DFT results

DFT-r2SCAN predicts that the FCC Ag grain boundary (Σ9, asymmetric tilt, axis [1-10], planes (771)/(-5-57)) (remark: not checked against measurements) has a work of separation of the perfect crystal along the grain boundary planes of 2.06 J m-2. DFT-r2SCAN predicts that the Σ49 (9-14)[11-2] symmetric tilt grain boundary in bcc Ta (remark: not checked against measurements) has a work of separation of the perfect crystal along the grain boundary planes of 5.61 J m-2. DFT-r2SCAN gives the symmetrical tilt grain boundary (20-25)[1-210] in hcp zirconium (remark: not checked against measurements) a work of separation of the perfect crystal along the grain boundary planes of 3.69 J m-2.